Q: What does RPBE + transition-state theory with a kT/h prefactor give for a C dangling bond (backed by three Si) near the interface of SiO2 on the polar faces of 4H-SiC (0.8 Å into the 4H-SiC from interface 2, the C face, (000-1), of 4H-SiC against SiO2, total charge 0, reaction: C-H + NH3 → C-NH2 + H2) (remark: one path at one site in one model; not checked against measurements)?
A: The log10 of the zero-point-corrected forward rate per second (at 125 °C) is -45.0, the log10 of the zero-point-corrected forward rate per second (at 400 °C) is -21.1, the log10 of the zero-point-corrected reverse rate per second (at 125 °C) is -28.0 and the log10 of the zero-point-corrected reverse rate per second (at 400 °C) is -11.0.

Task: estimate the HSE06 + transition-state theory with a kT/h prefactor result for a dangling bond of O3≡Si• type near the SiO2/Si0.5Ge0.5(001) interface (Si0.5Ge0.5 strained to Si) (3.6 Å into the amorphous SiO2 from interface 2, total charge 0, reaction: Si-H + H′2 → Si-H′ + HH′) (remark: one path at one site in one model; an end point may not be fully relaxed; this method missed its lab check).
Answer: log10 of the zero-point-corrected forward rate per second (at 125 °C) -16.5, log10 of the zero-point-corrected forward rate per second (at 400 °C) -4.3, log10 of the zero-point-corrected reverse rate per second (at 125 °C) -20.4 and log10 of the zero-point-corrected reverse rate per second (at 400 °C) -6.5

Task: estimate the RPBE + transition-state theory with a kT/h prefactor result for a Si dangling bond (backed by three O) near the interface of SiO2 on Si(110) (4.3 Å into the amorphous SiO2 from interface 2, total charge 0, reaction: Si-H + H′2 → Si-H′ + HH′) (remark: one path at one site in one model; the same calculation in HSE06 missed its lab check).
Answer: log10 of the zero-point-corrected forward rate per second (at 125 °C) -16.8, log10 of the zero-point-corrected forward rate per second (at 400 °C) -4.4, log10 of the zero-point-corrected reverse rate per second (at 125 °C) -18.7 and log10 of the zero-point-corrected reverse rate per second (at 400 °C) -5.5

Q: What does HISS + transition-state theory with a kT/h prefactor give for a •Ge≡Si3 dangling-bond center close to the SiO2/relaxed Si0.75Ge0.25(001) interface (0.5 Å into the Si0.75Ge0.25 from interface 2, total charge 0, reaction: Ge• + HF → Ge-F + H) (remark: one path at one site in one model; not checked against measurements)?
A: The log10 of the zero-point-corrected forward rate per second (at 125 °C) is -11.8, the log10 of the zero-point-corrected forward rate per second (at 400 °C) is -1.4, the log10 of the zero-point-corrected reverse rate per second (at 125 °C) is 4.8 and the log10 of the zero-point-corrected reverse rate per second (at 400 °C) is 8.3.

Q: What does HSE06 + transition-state theory with a kT/h prefactor give for a Si dangling bond back-bonded to three Si atoms near the HfO2/Si(001) interface (0.6 Å into the Si from interface 1, the upper (001) face of Si against HfO2, total charge -1, reaction: Si-H → H in one of that atom's back bonds) (remark: one path at one site in one model; a carrier stays in the bands, so the reacting atoms have another charge; this method missed its lab check)?
A: The log10 of the zero-point-corrected forward rate per second (at 125 °C) is -5.5 and the log10 of the zero-point-corrected forward rate per second (at 400 °C) is 2.2.